{"formula": "RhSnY", "sg": "No. 62", "case": "119Sn Mössbauer effect", "xc": "r2SCAN meta-GGA", "Sn Mössbauer isomer shift with respect to CaSnO3 or SnO2 [mm/s]": 1.63, "nuclear quadrupole splitting of Sn [mm/s]": -1.12, "electric field gradient Vzz at Sn [×10²¹ V/m²]": 13.1, "EFG asymmetry (Sn)": 0.42}
{"formula": "AsCHfTa", "sg": "No. 186", "xc": "r2SCAN meta-GGA", "Fermi-level DOS including spin-orbit effects [per eV per atom]": 0.12}
{"formula": "AcDy2Te6Tl3", "sg": "No. 12", "xc": "r2SCAN+rVV10", "V/N [Å^3/atom]": 36}
{"formula": "CuIn4PdSr2", "sg": "No. 38", "xc": "r2SCAN meta-GGA", "DOS(EF) [per eV per atom]": 0.39}
{"formula": "BiCl6InPb", "sg": "No. 163", "xc": "r2SCAN with spin–orbit coupling", "valence-band spin splitting [meV]": 0.00, "valence-band spin-splitting coefficient α [eV Å]": 0.00, "magnitude of the conduction-band spin splitting [meV]": 0.00, "spin-splitting coefficient α for conduction electrons [eV Å]": 0.00}
{"formula": "BaNNi", "sg": "No. 123", "xc": "r2SCAN meta-GGA", "PDOS(EF) of barium 5d orbitals per eV per atom of Ba": 0.27, "PDOS(EF) of nickel 3d orbitals per eV per atom of Ni": 0.54, "PDOS(EF) of nitrogen 2p orbitals per eV per atom of N": 0.32}
{"formula": "CuPd3Sr4", "sg": "No. 25", "xc": "r2SCAN meta-GGA", "bare Drude plasma energy [eV]": 3.47, "minimum Drude plasma frequency over polarization directions [eV]": 3.06, "first (lowest) plasmon energy [eV]": 6.46, "−ε′/ε″ (633 nm)": 0.13, "solar absorptance of an opaque sample [%]": 49, "T_vis of a 10 nm film [%]": 40}
{"formula": "Cr2Ir3V", "sg": "No. 65", "xc": "r2SCAN meta-GGA", "mean combined spin moment of each Cr atom and the polarization it induces [μB]": 2.32}